{"compound": "Ce2SbO2", "space_group": "I4/mmm", "method": "r²SCAN", "nearest neighbours (Ce–O) [Å]": 2.34, "nearest neighbours (Ce–Sb) [Å]": 3.49}
{"compound": "CsKB8O12F2", "space_group": "P321", "method": "r²SCAN", "nearest neighbours (B–O) [Å]": 1.34, "nearest neighbours (B–F) [Å]": 1.43, "nearest neighbours (K–O) [Å]": 2.93, "nearest neighbours (Cs–O) [Å]": 3.38}
{"compound": "Ti3S", "space_group": "P4_2/n", "method": "r²SCAN", "nearest neighbours (Ti–S) [Å]": 2.45}
{"compound": "Zr4InSbN2", "space_group": "P-6m2", "method": "r²SCAN", "nearest neighbours (Zr–N) [Å]": 2.27, "nearest neighbours (Zr–Sb) [Å]": 2.95, "nearest neighbours (Zr–In) [Å]": 3.14}